LAK on r²SCAN geometries gives a Zn atom (bonded to 3 O; to 4 O without the defect; 2.54 Å from the defect) at interstitial H (charge -1; as a hydroxyl; nearest metals Ga at 2.4 Å, In at 2.5 Å, Zn at 2.5 Å, In at 2.8 Å and In at 2.8 Å) in non-crystalline InGaZnO₄ formed by cooling at 270 kelvin per picosecond (remark: such values missed their lab check; a learned potential made the glass; metals trap two of the electrons, and in HSE06 such forms are almost never as stable as charge +1; includes a lasting rearrangement of the glass) a zinc-67 quadrupolar coupling C_Q of 12.1 MHz.